Simulation summary

| Crystal | Space group | Functional | Elastic constant C44 [GPa] | Poisson's ratio (Hill average) | Longitudinal speed of sound in a polycrystal [km/s] | Transverse speed of sound in a polycrystal [km/s] | Elastic Debye temperature [K] |
|---|---|---|---|---|---|---|---|
| AgIn5Se8 | P-42m | GGA-PBEsol | 18.37 | 0.289 | 3.002 | 1.634 | 179.4 |